Crystal  Space group  Case  Method  Surface energy γ [J m-2]
Cd4HgSeTe4  Imm2, no. 44  (100) surface, t_film = 4.5 Å  DFT (PBEsol)  0.21
Ag6Cu  R-3, no. 148  (11-20) surface, t_film = 11.2 Å  DFT (PBEsol)  1.25